First-principles data

formula, symmetry, case, functional, remark, substitution energy [eV]
W2TiMoSe8, Pmm2, "Bi substitutional on Se (Bi_Se) (next to 1 Mo and 2 W), substitution level 1/16", r²SCAN+SOC, doubtful: it includes the strain energy of another functional's geometry, 2.3
MgGa2, I4/mmm, "In substitutional on Mg (In_Mg), substitution level 1/9", DFT-LDA, doubtful: it includes the strain energy of another functional's geometry, 0.4